DFT results

CsCl-type RuSi, (110) face, 12.5 Å thick film / LDA / electron work function: 5.36 eV
Y3Ag2 [P4/mbm], (100) surface, 8.3 Å film / GGA-PBE / electron work function: 3.39 eV
TaAs [I41md], (110) face, 7.3 Å thick film / GGA-PBEsol / electron work function: 4.32 eV
ZrTi4N5 [I4/m], (001) face, 8.6 Å thick film / r²SCAN / electron work function: 2.48 eV
CuAuSn [I4/mmm], (001) face, 19.4 Å thick film / GGA-PBE / electron work function: 4.51 eV
VCoNiSi3 [R3m], (11-20) face, 3.8 Å thick film / PW91 / electron work function: 4.51 eV
CoCuAl, (100)-cut slab, film thickness ~7 Å / GGA-PBE (remark: doubtful) / electron work function: 4.32 eV
TlBi2 [P6/mmm], (11-20) face, 5.8 Å thick film / r²SCAN / electron work function: 3.75 eV
hcp Ru [P63/mmc], (10-10) face, 9.3 Å thick film / r²SCAN / electron work function: 4.74 eV; vs measured: work function = 4.6 eV (single crystal, (10-10) face, recommended from several methods)
AgCuAl2 [P-6m2], (11-20) face, 8.5 Å thick film / r²SCAN+SOC / electron work function: 4.20 eV
TaAsCl [R3m], two-dimensional structure, 1L / r²SCAN (remark: doubtful) / electron work function: 5.15 eV
ZrGeSb [P4/nmm], (100) face, 7.6 Å thick film / GGA-PBEsol / electron work function: 4.08 eV